At the r2SCAN+rVV10 level, a surface Ti atom (bonded to 6 O; 1.5 Å below the adsorbate-free surface's top heavy atom) beside intact adsorbed Hf(NMe2)4 on (001)-oriented anatase TiO2 after surface hydroxylation (4.7 × 10¹⁴ terminal OH groups/cm²) (coverage 0.78 × 10¹⁴ cm⁻²) (remark: the real surface's full reconstruction is left out; at best metastable, as a reacted form is lower) shows a distance from Ti to its nearest bonded O neighbour of 1.83 angstrom and a distance from Ti to its farthest bonded O neighbor of 2.17 angstrom.
At the r2SCAN+rVV10 level, a Ti atom (in C9H21O3Ti; bonded to 3 O, and to O of the surface) of the adsorbed product of the step O-H* + Ti(OiPr)4 → O-Ti(OiPr)3* + iPrOH on Ge(100)-(2×1) slab with one OH at the same end of every dimer in a row and one H at the opposite end (coverage 0.78 × 10¹⁴ cm⁻²) (remark: the product may have lower forms) shows a distance from Ti to its nearest bonded O neighbour of 1.79 angstrom, a distance from Ti to its farthest bonded O neighbor of 1.84 angstrom, a titanium–oxygen bond distance to the surface of 1.81 angstrom and a height z (z = 0 at the top heavy atom of the adsorbate-free surface) of 1.5 angstrom.